formula, symmetry, system, functional, "shortest P–As separation, defect charge +2 [Å]", "off-center distance of the P dopant, charge state +2 [Å]", "shortest P–Sb separation, defect charge 0 [Å]", "off-center distance of the P dopant, charge state 0 [Å]"
ordered AlSb0.5As0.5, #115, "P_{Al}, chemically ordered alloy", DD-RSH-CAM, 2.42, 0.02, 2.58, 0.09